First-principles data

Calculations on the reaction Al* + 3 F* + 2 SiI4(g) → Al vacancy + AlFI2(g) + 2 SiFI3(g) at a top Al atom (originally bonded to 3 O and 3 F) on fluorinated α-Al2O3(0001), with 15.3 F per nm² (1.37 nm² cell) with r²SCAN+rVV10 (remark: this method missed its lab check on which materials etch) yield a ΔE$_{rxn}$ per atom removed (overall reaction) of 4.36 eV. With RPBE//r²SCAN+rVV10, we obtain for the reaction Al* + 3 F* + 3 HNMe2(g) → Al vacancy + Al(NMe2)3(g) + 3 HF(g) at a top Al atom (originally bonded to 5 F) on amorphous AlF$_{3}$ (a-AlF$_{3}$) (1.39 nm² cell) (remark: r2SCAN+rVV10 missed its lab check on which materials etch; one site of one small amorphous model) a ΔE$_{rxn}$ per atom removed (overall reaction) of 5.82 eV. Calculations on the reaction Hf* + 4 F* + HI(g) → Hf vacancy + HfF3I(g) + HF(g) at a top Hf atom (originally bonded to already come out onto the surface, 6.3 Å from its site, and has 6 F) on fluorinated monoclinic HfO$_{2}$(-111) surface at a F coverage of 18.3 nm⁻² (in a rebuilt form of the surface, 1.31 nm² cell) with r²SCAN+rVV10 (remark: this method missed its lab check on which materials etch; the surface has many rebuilt forms, and lower ones may exist; the surface is metastable, as it has a lower form) yield a ΔE$_{rxn}$ per atom removed (overall reaction) of 3.16 eV. Calculations on the reaction Zr* + 4 F* + 2 Hhfac(g) → Zr vacancy + ZrF2(hfac)2(g) + 2 HF(g) at a top Zr atom (originally bonded to 6 F) on β-ZrF4(100) (1.54 nm² cell) with ωB97M-V//r²SCAN+rVV10 (remark: r2SCAN+rVV10 missed its lab check on which materials etch) yield a ΔE$_{rxn}$ per atom removed (overall reaction) of 2.98 eV.